Simulation summary

With r2SCAN, we obtain for LuAgP2 (No. 129) a heat of formation of -0.8 eV atom⁻¹.